First-principles data

We ran r²SCAN on HSE06 geometries on the complex formed by the Si vacancy and the F interstitial ($\mathrm{V_{Si}}$–$\mathrm{F_{i}}$) in 4H-silicon carbide (4H polytype, charge 0, spin 3/2, on the hexagonal site of Si, about Cs symmetry, nucleus: C with 3 Si at 1.83 to 1.84 Å, with the most spin, mean of 3 alike) (remark: a state with opposed spins is lower; not HSE06's ground state; in a test radical the isotropic part was over 25% off the all-electron value) and found that its ¹³C Fermi contact term a is 52.6 MHz and its ¹³C anisotropic hyperfine parameter b (A∥ = a + 2b) is 22.6 MHz.